Calculated properties

When ordered Hf0.5ZrTi0.5CN in C2/m, No. 12 is calculated with PBEsol, the DOS within ~0.4 eV of E_F is 0.306 states/eV per atom and the mixing enthalpy with respect to R-3m HfTi3C2N2 and R-3m HfZr3C2N2 is 35.66 meV atom⁻¹. When Bi_Sn (site 2 of 3) in La-Pd-Cu-Sn compound La2PdCu3Sn4 in C222, No. 21 (site fraction 1/12) is calculated with r2SCAN+SOC, the DOS within ~0.4 eV of E_F is 0.415 states/eV per atom. When Ag substituting for Mg (next to 3 Mg, 3 Pd and 1 Zn) in Mg6Pd2Zn in P-3m1 (1 in 24) is calculated with PBEsol, the DOS within ~0.4 eV of E_F is 0.298 states/eV per atom. When the Y-Pd-Ga compound YPd2Ga in Pnma, No. 62 is calculated with r2SCAN, the DOS within ~0.4 eV of E_F is 0.483 states/eV per atom. We ran HSE06 on Ir4MgCd2Si in Amm2 and found that its DOS within ~0.4 eV of E_F is 0.247 states/eV per atom and its mixing enthalpy with respect to I4/mmm Ir4Cd3Si and I4/mmm Ir4Mg3Si is -12.62 meV atom⁻¹. We ran PBEsol on the Ru-Cu-Pt-Al compound Ru2Cu3Pt5Al4 in Amm2, No. 38 and found that its DOS within ~0.4 eV of E_F is 0.669 states/eV per atom, its shear modulus (VRH average) is 51.93 GPa, its Hill Young's modulus E_H is 142.9 GPa, its frequency of the highest optical mode at Γ in the computed cell is 352.3 cm^-1, its mixing enthalpy with respect to I4mm RuCu4Al2 and I4mm RuPt4Al2 is -120.6 meV atom⁻¹ and its Poisson's ratio (Voigt–Reuss–Hill average) is 0.376. When Ni_Co in Nb-Ir-Co compound NbIrCo4 in F-43m, No. 216 (site fraction 1/16) is calculated with PBEsol, the DOS within ~0.4 eV of E_F is 1.354 states/eV per atom, the spin polarisation of the electronic states near the Fermi level is -45.40 %, the total spin magnetic moment of the cell is 20.27 μB and the maximum site-projected spin moment is 1.367 μB. When the Ta-Co-Cu compound Ta3Co2Cu in P4/mmm, No. 123 is calculated with r2SCAN, the DOS within ~0.4 eV of E_F is 0.948 states/eV per atom. We ran TM on Y substituting for Sr (9-fold site) in Sr2CuFeO3S in P4/nmm (25% Y) and found that its DOS within ~0.4 eV of E_F is 0.261 states/eV per atom, its spin polarisation of the electronic states near the Fermi level is -67.71 %, its total spin magnetic moment of the cell is 7.848 μB and its maximum site-projected spin moment is 3.378 μB. When Al_Zr (site 1 of 2) in Zr2WTi2C5 (zirconium tungsten titanium carbide) in R3m, No. 160 (site fraction 1/8) is calculated with PBEsol, the DOS within ~0.4 eV of E_F is 0.244 states/eV per atom. When La_Sr in Sr2TiTaO6 (strontium titanium tantalum oxide) in Fm-3m, No. 225 (site fraction 1/8) is calculated with r2SCAN, the DOS within ~0.4 eV of E_F is 0.248 states/eV per atom. We ran PBEsol on Ti substituting for Zr (13-fold site) in Zr6FeSb2 in P-62m (2.78% Ti) and found that its DOS within ~0.4 eV of E_F is 0.956 states/eV per atom. We ran r2SCAN on neutral W_Pt (site 1 of 2) in ordered W0.5Mo2.5Ir2Pt in Pmm2, No. 25 (48-atom host supercell) and found that its DOS within ~0.4 eV of E_F is 0.646 states/eV per atom. When a neutral La vacancy in LaRh2P2 in P3221 (30-atom cell) is calculated with HSE06, the DOS within ~0.4 eV of E_F is 0.375 states/eV per atom. We ran PBEsol on neutral Vac_La in LaRh2B2N in I4/mmm, No. 139 (30-atom host supercell) and found that its DOS within ~0.4 eV of E_F is 0.234 states/eV per atom. When the Ru-Co-Ag compound Ru3Co4Ag in P1, No. 1 is calculated with PBEsol, the DOS within ~0.4 eV of E_F is 1.207 states/eV per atom, the spin polarisation of the electronic states near the Fermi level is -18.58 % and the maximum site-projected spin moment is 1.633 μB.